Calculations on the reaction O-H* + Hf(MeCp)2Me2 → O-Hf(MeCp)2Me* + CH4 (Hf(MeCp)2Me2 = dimethylbis(methylcyclopentadienyl)hafnium) at a full inhibitor layer of butanethiol (bound by BuSH + OH* → C4H9S* + H2O; 3.3 per nm²) on amorphous HfO2 with 6.7 OH per nm² (1.19 nm² cell, gas at 10 Pa) with transition-state theory on optB88-vdW//r2SCAN+rVV10 (remark: not checked against measurements; a surface atom is drawn up, over an unknown barrier; an unconfirmed saddle; one patch of a glass that a learned potential made; with estimated vibrations) yield a log10 of the net rate per site in s⁻¹, ignoring competing reactions (150 °C) of -16.2, a log10 of the net rate per site in s⁻¹, ignoring competing reactions (250 °C) of -13.7 and a log10 of the net rate per site in s⁻¹, ignoring competing reactions (350 °C) of -12.0.